DFT results

gas-phase reaction [ZnH(SH)]2 → 2 ZnH(SH) | r2SCAN-D4//PBE0-D3(BJ) (remark: not checked against measurements) | ΔH_diss(298 K): 91.7 kJ mol⁻¹